Calculated properties

compound	space group	theory	N(EF) [per eV per atom]
Ca3Pd4Sn4	Immm	r²SCAN	0.47
NbRuGe	Pnma	r²SCAN	0.73
MnCoAs2	P-3m1	r²SCAN	0.32
Ba2CuN2	I4/mmm	r²SCAN	0.30
Na5Ce3O8	R-3m	r2SCAN+U	0.58
CsK2MnCl8	P2/m	r2SCAN+U+rVV10	0.045
Ba8Pt4Au	Cm	r²SCAN	0.48
La3Rh2Ge4	C2/m	r²SCAN	0.60